amorphous InGaZnO4 of low density (5.24 g/cm³), O atom (bonded to 2 Ga and 1 Zn; 3.52 Å from the defect) at interstitial H (charge -1; as H on metal; nearest metals In at 1.8 Å, In at 1.9 Å, Zn at 2.6 Å, Ga at 2.8 Å and In at 3.4 Å)
functional: r2SCAN meta-GGA
remark: not checked against measurements; a learned potential made the glass; usually not the lowest form at this charge; includes a lasting rearrangement of the glass; without the cell's charged background, about 0.2 eV higher per unit of positive charge; with the core hole its sign may differ
O 1s binding energy shift in the initial-state approximation, relative to the O mean in the pristine film: -0.12 eV
O 1s binding energy shift in the initial-state approximation, relative to the same atom without the defect: -0.05 eV